With r²SCAN+D3(BJ), we obtain for a 2D sheet of AsSe2 (C2/m, monoclinic) (5L) a directional harmonic mean hole mass ⟨1/mh*⟩⁻¹ of 0.292 m_e.

Calculations on Sr substituting for Cd in CdAs2 (I4122) (1 in 16) with HSE06 hybrid DFT yield a calculated largest energy gap near the Fermi level of 1.000 eV and a calculated energy of the lowest unoccupied state relative to the highest occupied state of 1.000 eV. As measured, undoped CdAs2 (I4122) has a band gap of 1.0 eV (approximate value, crystalline).

Calculations on the (0 1 0) facet of Au3Ag4 (Immm, orthorhombic) (4.1 Å thick layer) with HSE06 hybrid DFT (remark: doubtful: it includes the strain energy of another functional's geometry) yield a surface energy σ of 0.94 J m⁻².

With r2SCAN meta-GGA, we obtain for the (1 0 0) facet of CsRbBr2F2 (I4mm, tetragonal) (10.4 Å thick layer) a surface energy σ of 0.26 J m⁻².

With r2SCAN meta-GGA, we obtain for a neutral In-on-Ga antisite (site 1 of 3) in InGa3Al3As7 (R3m) (42-atom cell, from the pure elements) a defect formation enthalpy ΔHf of 0.19 eV.

Calculations on the (001) surface of LaCrF6 (Fm-3m) (4.2 Å film) with DFT (PBEsol) yield a largest single-site spin moment (m_max) of 2.381 μ_B.

With r2SCAN meta-GGA, we obtain for Sc2InS4 (I4_1/amd, tetragonal) an a-axis length of 7.640 Å and a c-axis lattice parameter of 10.80 Å.

Calculations on S substituting for Cl (S_Cl) (4-fold site) in KCdCl3 (Imma, orthorhombic) (sublattice concentration 1/18) with r²SCAN+D3(BJ)-ATM yield a total spin magnetic moment of the cell of 1 μ_B and a largest single-site spin moment (m_max) of 0.690 μ_B.

With DFT (PBEsol), we obtain for the (11-20) facet of Ti2Ru3Sb2 (R3m, rhombohedral) (6.5 Å thick layer) a work function of 4.27 eV.

With mBEEF, we obtain for As substituting for Se (As_Se) (next to 3 Cd and 1 Mg) in MgCd6ZnSe8 (I-4m2, tetragonal) (sublattice concentration 1/16) (remark: doubtful: it includes the strain energy of another functional's geometry) a substitutional energy of 2.27 eV.

Calculations on the (1 1 0) facet of Cs2RuCl6 (Fm-3m, cubic) (7.2 Å thick layer) with HISS yield an electron affinity of 4.95 eV.

With HSE06 hybrid DFT, we obtain for CrRu5Si4 (P4/mmm, tetragonal) (remark: not the ground state) an average DOS within approximately ±0.2 eV of the Fermi level of 0.194 states/eV per atom and a largest single-site spin moment (m_max) of 3.010 μ_B.

Calculations on a neutral Mg vacancy in MgZnO2 (I-42d) (under +0.75% of biaxial strain in the (001) plane, 32-atom cell) with DD-RSH-CAM (remark: doubtful) yield a calculated largest energy gap near the Fermi level of 2.494 eV and a calculated energy of the lowest unoccupied state relative to the highest occupied state of 2.494 eV. Measurements on Mg0.5Zn0.5O (alloy) find a band gap of 4.5 eV (film, metastable solid solution).

Calculations on the (1 1 0) facet of CrZn4 (I4/m, tetragonal) (4.2 Å thick layer) with HSE06 hybrid DFT yield a work function of 3.98 eV.

With DFT (PBEsol), we obtain for CoAl6Si2 (P31m, trigonal) an average DOS within approximately ±0.4 eV of the Fermi level of 0.264 states/eV per atom.

Calculations on a neutral Cd vacancy (V_Cd) (next to 1 Se and 3 Te) in ordered CdSe0.5Te0.5 (P3m1, trigonal) (36-atom supercell, referenced to the pure elements) with HSE06 hybrid DFT (remark: doubtful: it includes the strain energy of another functional's geometry) yield a defect formation enthalpy ΔHf of 3.45 eV.